Calculated properties

stannite-type Cu$_2$ZnSiTe$_4$
functional: PBEsol
bulk elastic modulus: 59 GPa

OsAs$_2$Se (space group P2$_1$/c)
functional: PBEsol
bulk elastic modulus: 133 GPa

La$_2$Pd$_4$Zn$_3$ (space group Cmce)
functional: r²SCAN
bulk elastic modulus: 99 GPa

Ba$_2$Th$_2$SbAs$_3$ (space group R-3m)
functional: r2SCAN+rVV10
bulk elastic modulus: 59 GPa

Ag$_3$TaSe$_4$ (space group P-43m)
functional: r2SCAN+rVV10
bulk elastic modulus: 24 GPa

CrSn6Ge6Te13 (space group P1)
functional: PBEsol
bulk elastic modulus: 43 GPa

Nb$_5$CoGa$_2$ (space group I4/mcm)
functional: r²SCAN
bulk elastic modulus: 173 GPa

TaNi4Be (space group P4/nmm)
functional: r²SCAN
bulk elastic modulus: 229 GPa

AsO2F (space group Cc)
functional: r2SCAN+rVV10
bulk elastic modulus: 64 GPa

Ba$_3$SrBi$_2$RhIrO$_{10}$ (space group C2)
functional: r²SCAN
bulk elastic modulus: 87 GPa

ScTi$_3$Sn$_7$SbO$_{16}$ (space group C2/m)
functional: PBEsol
bulk elastic modulus: 62 GPa

Li$_2$BiSbO$_6$ (space group P222$_1$)
functional: r²SCAN
bulk elastic modulus: 100 GPa